DFT results

r2SCAN-D4/SMD//B3LYP-D4 gives the attack of the HO2⁻ anion on the Si-N bond of the silicon nitride model cluster Si(NHSiH3)2(OH)-NHSiH3 in aqueous solution, cleaving it with the O-O bond of the anion preserved (3 further explicit waters, etchant at 1 mol/L, associative path) (remark: this method missed its lab check; the change with temperature is unreliable; ωB97M-V's Si-N barriers are far below those from measured etch rates) a log10 of the per-bond transition state theory rate in s⁻¹ at 80 °C in 1 M etchant of 5.7.